Simulation summary

Zr2Sn2GeC3 [Cmm2]
functional: PET-MAD-S 1.6 (machine-learned potential)
modulus of rigidity (Hill average): 34.59 GPa
Hill-averaged Young's modulus: 93.91 GPa
largest normal-mode wavenumber at the simulation cell's Brillouin-zone center: 608.2 cm-1

ordered In0.75Ga0.25Sb0.75P0.25 [Pm, No. 6]
functional: MACE-MPA-0 (machine-learned potential)
modulus of rigidity (Hill average): 19.48 GPa
Hill-averaged Young's modulus: 51.18 GPa
largest normal-mode wavenumber at the simulation cell's Brillouin-zone center: 285.2 cm-1
mixing energy relative to In3GaSb4 and In3GaP4 in the Amm2 structure: 29.61 meV atom⁻¹
VRH Poisson's ratio: 0.314
hardness (Vickers, empirical estimate): 2.942 GPa

ordered Ga0.75Al0.25Sb0.5As0.5 [Pm, No. 6]
functional: DFT-PBEsol
modulus of rigidity (Hill average): 35.67 GPa
Hill-averaged Young's modulus: 89.43 GPa
largest normal-mode wavenumber at the simulation cell's Brillouin-zone center: 347.1 cm-1

Fe2CoNi3 [C2, No. 5]
functional: MEAM (force field)
modulus of rigidity (Hill average): 78.44 GPa
Hill-averaged Young's modulus: 207.0 GPa

Ni4GeSi3 [R3]
functional: PET-OMat-S (machine-learned potential)
modulus of rigidity (Hill average): 34.36 GPa
Hill-averaged Young's modulus: 96.31 GPa
elastic constant C11: 230.2 GPa
elastic constant C12: 130.9 GPa
elastic constant C13: 136.2 GPa
elastic constant C33: 201.6 GPa

ordered SnTe0.5Se0.5 [P4/mmm, No. 123]
functional: DFT-PBEsol
remark: doubtful
modulus of rigidity (Hill average): 30.61 GPa
Hill-averaged Young's modulus: 76.94 GPa
VRH Poisson's ratio: 0.257
longitudinal sound speed in the polycrystalline material: 3.814 km s⁻¹
transverse sound velocity vt of the polycrystalline aggregate: 2.182 km s⁻¹
Debye temperature derived from elastic moduli: 235.8 K

InGa4AlN6 [P3]
functional: GFN1-xTB (tight binding)
modulus of rigidity (Hill average): 45.88 GPa
Hill-averaged Young's modulus: 118.6 GPa
largest normal-mode wavenumber at the simulation cell's Brillouin-zone center: 521.4 cm-1
mixing energy relative to Ga5AlN6 and In5AlN6 in the P31m structure: -43.70 meV atom⁻¹
VRH Poisson's ratio: 0.293
hardness (Vickers, empirical estimate): 6.927 GPa

MgCd2SeTe2 [P3m1, No. 156]
functional: PET-MAD-S 1.6 (machine-learned potential)
modulus of rigidity (Hill average): 14.64 GPa
Hill-averaged Young's modulus: 39.18 GPa
elastic constant C11: 63.23 GPa
elastic constant C12: 30.20 GPa
elastic constant C13: 26.88 GPa
elastic constant C33: 69.98 GPa